DFT results

AlBiTeO6 (P-31c, trigonal) was studied in r2SCAN, where its ρ equals 6.81 g/cm3, its formation energy with respect to competing phases equals -12 meV per atom and its cohesive energy E_c equals 4.63 eV atom⁻¹. Within r2SCAN+U+rVV10, Cu12Al13Ge3O32H (Pm, monoclinic) is found to have a ρ of 5.05 g/cm3 and a formation energy with respect to competing phases of 41 meV per atom.